formula & symmetry & system & method & remark & result \\
\hline
Sc3InO6 & Cm & - & LDA & - & computed VBM–CBM gap 3.36 eV \\
Au5Ag & P-1 & - & SevenNet-0 (machine-learned potential) & - & atomic volume 18.1 Å³ per atom \\
WTaSe2Te2 & P3m1 & neutral V_Te defect (site 3 of 4), 36-atom supercell & r²SCAN+rVV10 & - & DOS within ~0.4 eV of E_F 0.395 states/eV per atom \\
Al6Y & P4/nbm & Zr_Y defect, 1/4 substitution & HSE06 & - & DOS within ~0.4 eV of E_F 0.248 states/eV per atom \\
Ga2Pt4Sr & P42/mnm & neutral B_i defect, 28-atom supercell & r2SCAN & - & displacement d_max of the most displaced host atom 0.414 Å \\
U2SbN2 & P-3m1 & - & rev-vdW-DF2+SOC & - & magnetization M 0.44 μB/atom \\
NiIrSi(100) slab & P4/nmm & 12.2 Å thick film & r²SCAN+rVV10 & - & DOS within ~0.2 eV of E_F 0.765 states/eV per atom \\
AlPt5Mg4 & P4/mmm & neutral Mg_Al defect, 40-atom simulation cell, with respect to the elemental phases & HSE06 & doubtful: it includes the strain energy of another functional's geometry & ΔE_f 0.40 eV \\
KFrI2(11-20) slab & R-3m & 13.0 Å thick film & r2SCAN & - & E_vac − E_VBM 5.37 eV \\
β-cristobalite-type GeO2 & I-42d & (110) surface, 9.0 Å film & SCAN & doubtful: it includes the strain energy of another functional's geometry & E_surf 1.63 J/m^2 \\
MoB(100) slab & I41/amd & 7.8 Å thick film & r2SCAN & - & E_surf 3.82 J/m^2 \\
ordered Ba0.5Sr0.5F(11-20) slab & R-3m & 4.4 Å thick film & HISS+SOC & doubtful: it includes the strain energy of another functional's geometry & E_surf 0.35 J/m^2 \\
Zn2Cd3MgS6 & - & film with its surfaces parallel to the (10-10) planes, ~12 Å slab cut parallel to {11-20} of the hexagonal parent structure, with Te occupying the outermost S sites & r2SCAN & - & E_vac − E_VBM 6.20 eV \\
Ir6ZrHfB & F-43m & - & LDA & - & DOS within ~0.4 eV of E_F 0.387 states/eV per atom \\
V2Ta2SrO11 & Cm & Zr_V defect (site 2 of 2), 1/4 substitution & BLYP & doubtful & computed widest DOS gap near the Fermi level E_F 2.124 eV \\
Mg2Cd2Se3Te & Cm & Hg substituting for Cd (next to 4 Se), 1 in 8 & DD-RSH-CAM & - & computed widest DOS gap near the Fermi level E_F 2.294 eV; computed electronic gap between occupied and empty levels 2.294 eV \\
FeNiGa2 & P4/mmm & Al substituting for Ga, 1 in 16 & r2SCAN & - & substitution energy E_sub -0.69 eV \\
Zn7Ir5Sr & C2 & Ga_Zn defect (next to 4 Ir and 6 Zn), 1/14 substitution & HSE06 & - & substitution energy E_sub -0.47 eV \\
ordered BaS0.25Se0.75 & R-3m & neutral V_Ba defect (next to 3 S and 3 Se), 32-atom simulation cell, with respect to the elemental phases & LDA & doubtful: it includes the strain energy of another functional's geometry & ΔE_f 7.57 eV \\
Ba4SbS2 & P21/m & - & r2SCAN & - & DOS within ~0.4 eV of E_F 0.548 states/eV per atom \\
ordered Mg0.25Zn0.75O & I4/mmm & neutral V_Mg defect, 40-atom simulation cell, with respect to the elemental phases & MACE-MPA-0 (machine-learned potential) & - & ΔE_f 5.40 eV \\
RbKCu2H4 & F-43m & - & HSE06 & doubtful: the cell and its end members may not have kept one structure & alloy formation enthalpy from the I-42d parent compounds KCuH2 and RbCuH2 4.058 meV atom⁻¹ \\
ordered Si0.5Ge0.5 & Pmm2 & Co_Si defect (site 3 of 5), 1/16 substitution & HSE06 & - & computed electronic gap between occupied and empty levels 0.000 eV \\
NaMn3O6 & C2/m & (010) surface, 12.6 Å film & HSE06 & - & computed VBM–CBM gap 1.27 eV \\
Ga3In4As2Sb5 & P1 & neutral Sb_Ga defect (next to 3 As and 3 Sb), 28-atom simulation cell, with respect to the elemental phases & HSE06 & doubtful: it includes the strain energy of another functional's geometry & ΔE_f 0.17 eV \\
Al4Ga4Te3SeS4 & P3m1 & - & PET-OMat-S+D3(BJ) (machine-learned potential) & - & bulk modulus B 28 GPa \\
GaAgP2Se6 & C2 & - & mTASK & - & orientationally averaged effective hole mass (harmonic average) 0.749 m_e; optical transition energy (median) 5.995 eV \\
In3Sr9O2 & P-3 & Ga_In defect (site 1 of 2), 1/9 substitution & r2SCAN & - & substitution energy E_sub 0.57 eV \\
Bi2Sn2Cs2I3Br9 & P1 & - & PBEsol & - & formation energy from the elements -1.10 eV per atom \\
Pb2Cd2RbCs3 & Pm & Tl_Pb defect (site 2 of 2), 1/8 substitution & r²SCAN+rVV10 & - & net magnetic moment of the simulation cell (spin only) 1 μ_B; largest local magnetic moment (spin contribution) 0.129 μ_B \\
Ni3Pt3Mo & P63/m & - & r2SCAN & - & unit-cell parameter a 7.056 Å; c lattice constant 4.317 Å; ρ 15.30 g cm⁻³; mean nearest-neighbour distance 2.548 Å; shortest interatomic contact 2.530 Å \\
UTcC2 & Pnma & (001) surface, 5.5 Å film & r2SCAN & - & E_surf 2.74 J/m^2 \\